First-principles data

Crystal  Space group  Case  Functional  Remark  Result
NiSn  -  (11-20) slab, thickness ≈ 14 Å, Sb substituted for the outermost Sn  DFT-r2SCAN  doubtful  average DOS within approximately ±0.2 eV of the Fermi level 0.601 states/eV per atom
Fe6Co5Ni  P-3m1  (10-10) surface, 3.4 Å film  DFT-HSE06  doubtful  average DOS within approximately ±0.2 eV of the Fermi level 0.226 states/eV per atom; spin polarization ratio near the Fermi energy 4.77 %
Ta4MoCr  P4/mmm  (110) surface, 11.2 Å film  DFT (LDA)  -  average DOS within approximately ±0.2 eV of the Fermi level 0.969 states/eV per atom
Hf2Zr3N4  P-3m1  (10-11) surface, 10.9 Å film  DFT-PBEsol  -  average DOS within approximately ±0.2 eV of the Fermi level 0.472 states/eV per atom